Relaxed structures from a DFT study of the gas-phase ligand exchange InCl3 + SiF4 → InCl2F + SiClF3

They can include metastable forms and fragments. Learned potentials proposed many of the starting structures.

The products' complex (3 Cl, 4 F, 1 In and 1 Si atoms, singlet), relaxed in ωB97X-D3(BJ):
9
pbc="F F F"
In -0.904 -0.956 -1.413
Cl -3.161 -1.238 -1.266
Cl 2.387 0.623 0.204
Cl 0.635 -2.612 -1.728
F 0.945 0.658 2.755
Si 0.692 0.832 1.215
F -0.23 0.862 -1.6
F -0.325 -0.364 0.846
F -0.038 2.194 0.987
